DFT results

Calculations on InAl₂N₃ (space group I4̄m2) (-1.5% uniaxial strain along [110]) with PBEsol yield an energy relative to the unstrained cell of 1.256 meV/atom and a uniaxial stress, positive in tension of -2.094 GPa.
Calculations on chalcopyrite CdGeP2 (space group I-42d) (-1% biaxial strain in the (110) plane) with PBEsol yield an energy relative to the unstrained cell of 1.964 meV/atom and a mean in-plane stress, positive in tension of -1.431 GPa.
Calculations on BaGeAs₂O₈ (space group C2/m) (-3% biaxial strain in the (001) plane, other dimensions held) with PET-MAD-S 1.6 (machine-learned potential) yield an energy relative to the unstrained cell of 18.55 meV/atom and a mean in-plane stress, positive in tension of -7.497 GPa.
With PBEsol, we obtain for In₃Ga₃Sb₂P₄ (space group Cm) (-0.8% biaxial strain in the (001) plane) an energy relative to the unstrained cell of 1.142 meV/atom and a mean in-plane stress, positive in tension of -0.918 GPa.
Calculations on ordered Cd₀.₄Hg₀.₆S₀.₆Se₀.₄ (space group Imm2) (-2.4% biaxial strain in the (001) plane) with PET-OMat-S (machine-learned potential) yield an energy relative to the unstrained cell of 4.447 meV/atom and a mean in-plane stress, positive in tension of -1.059 GPa.
With r2SCAN, we obtain for ordered Al₁.₅In₀.₅S₃ (space group Cm) (+1% biaxial strain in the (001) plane) an energy relative to the unstrained cell of 1.235 meV/atom and a mean in-plane stress, positive in tension of 0.761 GPa.
Calculations on ordered Hg₀.₈Zn₀.₂S (space group I4̄m2) (+1% uniaxial strain along [100], other dimensions held) with Hartree-Fock yield an energy relative to the unstrained cell of 0.787 meV/atom and a uniaxial stress, positive in tension of 0.954 GPa.
Calculations on ordered Zn₁.₅Cd₀.₅OS (space group C2) (+2% biaxial strain in the (001) plane) with r2SCAN yield an energy relative to the unstrained cell of 4.487 meV/atom and a mean in-plane stress, positive in tension of 2.196 GPa.
With r2SCAN, we obtain for LaPbO₂Br (space group I4mm) (+2% biaxial strain in the (001) plane) an energy relative to the unstrained cell of 6.577 meV/atom and a mean in-plane stress, positive in tension of 2.324 GPa.
With PET-MAD-S 1.6 (machine-learned potential), we obtain for ZnMoN₂ (space group P6₃mc) (+3% biaxial strain in the (10-10) plane) an energy relative to the unstrained cell of 32.19 meV/atom and a mean in-plane stress, positive in tension of 15.79 GPa.
With HSE06, we obtain for ordered GaAs₀.₅Sb₀.₅ (space group P3m1) (+2.4% uniaxial strain along [11-20]) an energy relative to the unstrained cell of 4.938 meV/atom and a uniaxial stress, positive in tension of 2.475 GPa.
With PET-OMAD-S+D3(BJ) (machine-learned potential), we obtain for α-PbO₂ (+0.5% uniaxial strain along [100]) an energy relative to the unstrained cell of 0.092 meV/atom and a uniaxial stress, positive in tension of 0.445 GPa.
With r2SCAN, we obtain for BaAl₂Se₂Te₂ (space group Cccm) (-2% uniaxial strain along [100]) an energy relative to the unstrained cell of 2.655 meV/atom and a uniaxial stress, positive in tension of -1.276 GPa.
Calculations on monoclinic WO₃ (space group P2₁/c) (-3% uniaxial strain along [100]) with PBEsol yield an energy relative to the unstrained cell of 0.907 meV/atom and a uniaxial stress, positive in tension of -0.888 GPa.
Calculations on ordered In₀.₇₅Al₀.₂₅P (space group R3m) (+0.75% shear strain between [11-20] and [0001]) with MACE-MPA-0 (machine-learned potential) yield an energy relative to the unstrained cell of 0.119 meV/atom and a shear stress of 0.203 GPa.
With WC, we obtain for HgTe (space group F4̄3m) (-1.2% biaxial strain in the (001) plane) an energy relative to the unstrained cell of 1.359 meV/atom and a mean in-plane stress, positive in tension of -0.504 GPa.
With LDA, we obtain for Cs₃AgTe (space group P6₃/m) (-1% uniaxial strain along [0001]) an energy relative to the unstrained cell of 0.447 meV/atom and a uniaxial stress, positive in tension of -0.355 GPa.
Calculations on Mn3Pt2 (space group P4/mmm) (-2% uniaxial strain along [100]) with r2SCAN (remark: not the ground state; doubtful) yield an energy relative to the unstrained cell of 3.139 meV/atom and a uniaxial stress, positive in tension of -3.225 GPa.
With PBEsol, we obtain for Li6YLuAs4 (space group C2/m) (+2% biaxial strain in the (100) plane) an energy relative to the unstrained cell of 5.946 meV/atom and a mean in-plane stress, positive in tension of 2.756 GPa.
Calculations on FeGe₂ (space group I4/mcm) (+1.6% biaxial strain in the (110) plane) with SevenNet-0 (machine-learned potential) yield an energy relative to the unstrained cell of 1.757 meV/atom and a mean in-plane stress, positive in tension of 1.059 GPa.
Calculations on ordered In₀.₅Al₀.₅P₀.₅As₀.₅ (space group R3m) (-1% biaxial strain in the (0001) plane) with PET-MAD-S 1.6 (machine-learned potential) yield an energy relative to the unstrained cell of 2.124 meV/atom and a mean in-plane stress, positive in tension of -1.437 GPa.
Calculations on ordered Hg₀.₇₅Zn₀.₂₅Se (space group R3m) (+2% biaxial strain in the (11-20) plane) with r²SCANh yield an energy relative to the unstrained cell of 5.809 meV/atom and a mean in-plane stress, positive in tension of 1.646 GPa.
Calculations on Al₄N₃P (space group Cm) (+0.75% shear strain between [010] and [100]) with r2SCAN yield an energy relative to the unstrained cell of 0.202 meV/atom and a shear stress of 0.687 GPa.
With r2SCAN, we obtain for Na₂GeMoN₄ (space group I4̄) (-0.8% uniaxial strain along [001]) an energy relative to the unstrained cell of 0.154 meV/atom and a uniaxial stress, positive in tension of -0.433 GPa.